First-principles data

crystal; space group; system; method; remark; result
YFeCd5; P4/mmm, no. 123; using the YFeIn5 cell parameters; DFT (r2SCAN); -; "DOS within ~0.4 eV of E_F 0.701 states/eV per atom; maximum spin magnetic moment on a single atom 2.963 μ_B"
Fe2Sb3; R-3c, no. 167; biaxially strained by -0.75% in the (0001) plane; hybrid DFT (HSE06); -; "DOS within ~0.2 eV of E_F 0.285 states/eV per atom; spin polarization near E_F 20.31 %; maximum spin magnetic moment on a single atom 3.054 μ_B"
Mo2VReTe8; Imm2; +2% biaxial strain in the (010) plane, other dimensions held; rev-vdW-DF2; doubtful: the gap is so narrow that the bands may be inverted; harmonic mean of the directional hole effective masses 1.516 m₀
CGeSi3; C2/m, no. 12; under 16 GPa pressure; DFT (r2SCAN); -; computed bandgap energy 0.0 eV
Sm4SbSe3; I4/mmm; -2% biaxial strain in the (001) plane; DFT (PBEsol); -; volume per atom 27 Å³/atom
Ta5Mo; P-3m1, no. 164; -; DFT (r2SCAN); -; "a-axis lattice constant 4.639 Å; lattice parameter c 5.680 Å; calculated density 15.70 g/cc; mean nearest-neighbour (NN) spacing 2.820 Å"
C4H15B11Br6Sn; P-1, no. 2; -; PBEsol+D3(BJ); -; CBM effective mass 0.99 m₀
VSn2Pt2Te10; P-3m1, no. 164; -; TASK; -; "DOS within ~0.4 eV of E_F 0.469 states/eV per atom; spin polarization near E_F 28.14 %; maximum spin magnetic moment on a single atom 2.355 μ_B"